Simulation summary

When tetragonal BaLaIn (P4/nmm) is calculated with r²SCAN, the V/N is 41.0 Å^3/atom.
When MoIr2Al8 (Immm) is calculated with r²SCAN, the ε$_1$ at 633 nm is 13 and the ε$_2$ at 633 nm is 13.
We ran r²SCAN on triclinic Ca$_3$W$_3$N$_5$ (P$\bar{1}$) and found that its V/N is 14.9 Å^3/atom.
When C4H10N8NiS2 (C2/c) is calculated with r²SCAN, the r2SCAN E$_g$ w/o SOC is 2.34 eV.
When PaNCl (Pmmn) is calculated with r2SCAN+rVV10, the formation energy relative to the convex hull is 146 meV per atom, the E$_{coh}$ is 6.38 eV per atom, the volumetric mass density is 6.88 g/cm3 and the heat of formation with spin-orbit effects included is -2.065 eV per atom.
When orthorhombic LaY$_3$Pt$_2$ (Pmc2$_1$) is calculated with r²SCAN, the reflectance at 450 nm is 41 %, the reflectance at 550 nm is 54 %, the reflectance at 633 nm is 56 % and the reflectance at 650 nm is 55 %.
We ran r2SCAN+rVV10 on trigonal RbTlRuBr$_6$ (P312) and found that its formation energy relative to the convex hull is 92 meV per atom, its E$_{coh}$ is 2.92 eV per atom, its volumetric mass density is 4.65 g/cm3 and its heat of formation with spin-orbit effects included is -0.819 eV per atom.
When monoclinic C$_{13}$H$_9$Cu$_2$N$_3$O$_4$ (Pc) is calculated with r2SCAN+rVV10 shifted to the HSE06 gap, the long-wavelength refractive index is 1.87, the electronic dielectric constant is 3.50, the refractive index n (λ = 589 nm) is 1.95, the long-wavelength Δn is 0.162, the refractive-index anisotropy at 589 nm is 0.187 and the V-number is 12.
We ran r2SCAN+rVV10 on monoclinic Ba$_2$LaYS$_4$ (P2/m) and found that its V$_{zz}$(La) is 4.41 ×10²¹ V/m², its asymmetry parameter of the electric field gradient at La is 0.44, its magnitude of the La quadrupole coupling constant is 22.0 MHz, its highest pure quadrupole resonance frequency of lanthanum is 4.61 MHz, its V$_{zz}$(Y) is 1.40 ×10²¹ V/m² and its asymmetry parameter of the electric field gradient at Y is 0.30.
When hexagonal Ni$_6$CuSb (P$\bar{6}$m2) is calculated with r²SCAN, the mean Bader charge on nickel atoms is -0.07 e, the mean Bader charge on copper atoms is 0.05 e and the mean Bader charge on antimony atoms is 0.35 e.
We ran r²SCAN on monoclinic AgAuSe$_2$ (P2$_1$/c) and found that its V/N is 22.9 Å^3/atom.
We ran r²SCAN on tetragonal TiNiRhGe (I$\bar{4}$m2) and found that its CIE 1976 lightness is 79, its CIELAB red-green coordinate a* is -1, its yellowness (b*) is 3 and its CIELAB chroma is 3.
We ran r²SCAN on monoclinic PuTiO$_3$Cl (C2/m) and found that its V/N is 15.8 Å^3/atom.
We ran r²SCAN on trigonal Pt$_2$Zn$_2$Ga (P$\bar{3}$m1) and found that its average Bader volume per Pt atom is 21.0 Å^3, its average Bader volume per Zn atom is 13.3 Å^3 and its average Bader volume per Ga atom is 12.2 Å^3.
We ran r²SCAN on tetragonal Ti$_5$VFe$_4$ (P4/mmm) and found that its Ti 3d partial density of states at the Fermi level per eV per Ti atom is 0.46, its V 3d partial density of states at the Fermi level per eV per V atom is 0.86 and its Fe 3d partial density of states at the Fermi level per eV per Fe atom is 0.18.
We ran r²SCAN on CaAl2 (P63/mmc) and found that its reflectance at 450 nm is 57 %, its reflectance at 550 nm is 59 %, its reflectance at 633 nm is 66 % and its reflectance at 650 nm is 67 %.
When BaIr6Ga12 (R-3m) is calculated with r²SCAN, the V$_{zz}$(Ba) is 1.78 ×10²¹ V/m², the asymmetry parameter of the electric field gradient at Ba is 0.00, the magnitude of the Ba quadrupole coupling constant is 10.1 MHz and the highest pure quadrupole resonance frequency of barium is 5.07 MHz.
When LaBiSe (I4/mmm) is calculated with r2SCAN+rVV10, the E$_{form}$ is -1.66 eV per atom.
When Tl2SbOF5 (I4mm) is calculated with HSE06, the calculated E$_g$^dir is 4.24 eV, the calculated electronic band gap E$_g$ with SOC included is 4.09 eV and the calculated smallest direct gap including spin–orbit coupling (SOC) is 4.09 eV.
When tetragonal FeRh$_2$Zn (P4/mmm) is calculated with r²SCAN, the bulk resistivity times mean free path along the axis where the product is largest is 26.1 ×10⁻¹⁶ Ω m² and the degree of spin polarization of the current is 41 %.
When La2AsSe (I41/amd) is calculated with r2SCAN+rVV10, the spectral width of the hyperbolic regime is 0.00 eV and the mean imaginary part of the interband dielectric function from 800 to 2500 nm is 0.79.
When orthorhombic Ca$_5$Rh$_2$Au$_2$ (Cmce) is calculated with r²SCAN, the bulk resistivity times mean free path along the axis where the product is largest is 36.6 ×10⁻¹⁶ Ω m².
When monoclinic Li$_2$Cr$_3$WO$_8$ (Cc) is calculated with r2SCAN+U shifted to the HSE06 gap, the refractive index at 11° from [001] at a wavelength of 589 nm is 2.39, the n (E ∥ b, λ = 589 nm) is 2.41 and the refractive index for 589 nm light polarised at an angle of 12° to the a-axis is 2.44.
When orthorhombic C$_5$H$_5$NO$_2$ (P2$_1$2$_1$2$_1$) is calculated with r2SCAN+rVV10, the energy separation between the two highest valence bands is 0.00 eV.
When trigonal strontium borophosphate (SrBPO$_5$) (P3$_1$21) is calculated with HSE06, the calculated energy gap is 7.43 eV.
We ran r²SCAN on TaMo (Cmmm) and found that its unscreened Drude plasma energy is 7.89 eV, its minimum Drude plasma frequency over polarization directions is 7.59 eV, its lowest plasmon energy is 10.75 eV, its LSPR quality factor −ε′/ε″ (λ = 633 nm) is 0.11, its solar absorptance α$_s$ (opaque) is 33 % and its luminous transmittance of a 10 nm thick film is 16 %.
When orthorhombic Y$_3$MgRu (Fmmm) is calculated with r²SCAN, the V/N is 26.2 Å^3/atom.
When the 119Sn Mössbauer spectrum of Sr2Pt4ZnSn3 (P-4m2) is calculated with r²SCAN, the mean isomer shift δ with respect to CaSnO$_3$ or SnO$_2$ is 1.66 mm/s.
When Li$_{2}$RbBr$_{2}$Cl (Cmcm, no. 63) is calculated with r2SCAN+rVV10, the Rb 4p electron count per atom (filled states) is 6.0, the VBM-referenced center of mass of the occupied Rb 4p partial DOS is -9.08 eV, the Br 4p electron count per atom (filled states) is 5.7, the VBM-referenced center of mass of the occupied Br 4p partial DOS is -0.75 eV, the Cl 3p electron count per atom (filled states) is 5.8 and the VBM-referenced center of mass of the occupied Cl 3p partial DOS is -2.07 eV.
When tetragonal Hf$_2$AgIn (P4/mmm) is calculated with r²SCAN, the average Bader volume per Hf atom is 17.5 Å^3, the average Bader volume per Ag atom is 22.1 Å^3 and the average Bader volume per In atom is 24.0 Å^3.
We ran HSE06 on SmAgPb (P63mc) (remark: 4f levels left out) and found that its calculated energy gap is 0.00 eV.
When orthorhombic Cs$_2$AuIF$_8$ (Immm) is calculated with r²SCAN, the V$_{zz}$(Cs) is 4.50 ×10²¹ V/m², the asymmetry parameter of the electric field gradient at Cs is 0.71, the magnitude of the Cs quadrupole coupling constant is 0.373 MHz, the highest pure quadrupole resonance frequency of cesium is 0.076 MHz, the V$_{zz}$(I) is -234 ×10²¹ V/m² and the asymmetry parameter of the electric field gradient at I is 0.01.